[LAK with a full core hole on r2SCAN geometries] amorphous InGaZnO4 (cooled at 270 K/ps), O atom (of a hydroxyl; neighbours Zn at 2.09 Å (which has 4 O), In at 2.18 Å (5 O), In at 2.23 Å (5 O); H at 1.027 Å; 1.03 Å from the defect) at interstitial H (charge +1; as a hydroxyl; nearest metals In at 2.4 Å, In at 2.6 Å, Zn at 2.8 Å, Zn at 2.8 Å and Ga at 2.8 Å), 1 eV broadening, energy scale calibrated to ZnO's measured peak (remark: not checked against measurements; a learned potential made the glass): peak cross-section of the O K-edge absorption (1st of 4 peaks) = 0.68 Mb, peak cross-section of the O K-edge absorption (2nd of 4 peaks) = 0.69 Mb, peak cross-section of the O K-edge absorption (3rd of 4 peaks) = 1.02 Mb, peak cross-section of the O K-edge absorption (4th of 4 peaks) = 0.42 Mb